adsorbed oxygen on a single-layer Ni skin on Ag(111) (slab strained by -3%) by PET-MAD (a learned potential) => O adsorption energy at 1/4 ML -4.63 eV, O adsorption energy from 1/4 to 1/2 ML -3.92 eV, O adsorption energy from 1/2 to 1 ML -2.48 eV, upright O vibration at 1/4 ML 346 cm⁻¹
atomic oxygen on a +2% strained Ru(0001) surface by HSE06 => O adsorption energy at 1/4 ML -2.90 eV, change in work function at 1/4 ML 0.38 eV